[PBEsol+SOC] ordered NiAs₀.₅Sb₀.₅ (space group P6̄m2), at 4 GPa: volume = 15.0 Å³ per atom
[PBE+D3(BJ)] ordered MoSe₀.₅Te₁.₅ (space group P3m1): volume = 23.0 Å³ per atom
[PET-OMAD-S (machine-learned potential)] Cd₃Se₂Te₂Zn (space group Cmm2), +1.5% uniaxial strain along [010]: volume = 29.6 Å³ per atom
[DFT (LDA)] AlN₃ScY (space group Imm2): calculated energy gap = 0.45 eV